compound; space group; system; method; remark; lowest resonant phonon-scattering frequency (sharp or broad, from the scattering phase shifts) [THz]
3C-SiC; F-43m; Ge on C's site, charge +2, 2 unpaired electrons; r²SCAN + T-matrix; "not checked against measurements; the defect's scattering is probably a little low; a charged defect's resonance can depend on the cell's size; leaves out scattering by the defect's spin or reorientation; rough, as its electronic state depends on the k-points"; 4.7